First-principles data

When the MoSi₂(110) surface step MoCl₂(a) → MoCl(a) + Cl(a) (tetragonal phase, Mo/Si-terminated) is calculated with optB88-vdW//rev-vdW-DF2 (remark: the same calculation in rev-vdW-DF2 missed its lab check), the activation barrier from the adsorbed reactant is 0.79 eV.

We ran r²SCAN+rVV10 on polar o-Hf₀.₅Zr₀.₅O₂ with 6.25% of the cations replaced by Gd and 1.56% of the O sites left vacant as compensation ((111) film at -3% biaxial strain, one quasi-random Hf15Zr15Gd2O63 cell, uniform polarization reversal through the tetragonal structure) and found that its mean travel of the anions relative to the cations is 0.554 Å and its effective charge of an anion over its travel is -1.97 e.

We ran B2GP-PLYP-D3(BJ)//ωB97X-D3(BJ) on the gas-phase dissociation Ru(acac) → Ru + acac (acac: acetylacetonato) (remark: not checked against measurements; a ground state's spin is unsure; an atom's spin-orbit lowering may be too small) and found that its bond dissociation energy at 0 K is 3.38 eV.

We ran harmonic transition-state theory on rev-vdW-DF2 on the reaction CH3C(CH)O* + O* → CH3C(C)O* + OH* on Co(0001) (remark: this method missed its lab check on barriers) and found that its log10 of the forward rate constant in s⁻¹ (200 °C, per site at unit coverages) is 0.9, its log10 of the forward rate constant in s⁻¹ (300 °C, per site at unit coverages) is 3.1, its log10 of the forward rate constant in s⁻¹ (400 °C, per site at unit coverages) is 4.6 and its log10 of the backward rate constant in s⁻¹ (300 °C, per site at unit coverages) is 6.2.

We ran optB88-vdW//rev-vdW-DF2 on the surface dissociation step CH₃CCCCH₂* + * → CH₂CCCCH₂* + H* on Co/Si-terminated CoSi₂(110) (remark: the same calculation in rev-vdW-DF2 missed its lab check) and found that its activation barrier from the adsorbed reactant is 0.88 eV.

We ran scalar-relativistic r²SCAN on a two-atom system of uncharged O and Cd in free space (lowest electronic state found, spin-unrestricted) and found that its net number of unpaired spins (0.5 Å apart) is 0.00, its net number of unpaired spins (0.6 Å apart) is 0.00, its net number of unpaired spins (0.7 Å apart) is 0.00, its net number of unpaired spins (0.8 Å apart) is 0.00, its net number of unpaired spins (0.9 Å apart) is 0.00 and its net number of unpaired spins (1 Å apart) is 0.00.

When Si (Fd-3m) with Sb on 1.56% of the Si sites (7.7×10²⁰ cm⁻³) (periodic array of neutral dopants, at the undoped r2SCAN lattice, no spin-orbit coupling) is calculated with DFT (r2SCAN) (remark: not checked against measurements), the Fermi level above the conduction band edge (undoped host with as many electrons in jellium) is 0.237 eV.

We ran transition-state theory on HSE06-D3(BJ)//r²SCAN+rVV10 on Mo(CO)6 adsorbed on a full inhibitor layer of bis(dimethylamino)dimethylsilane (bound by SiMe2(NMe2)2 + H* → SiC4H12N* + C2H7N; 2.1 per nm²) on amorphous SiO₂ surface with an OH density of 4.1 nm⁻² (1.45 nm² cell, gas at 10 Pa) (remark: not checked against measurements; one patch of a glass that a learned potential made; the slab has a lower form; with estimated vibrations) and found that its log10 of the equilibrium fractional coverage by the intact molecule, ignoring reactions (250 °C) is -7.6.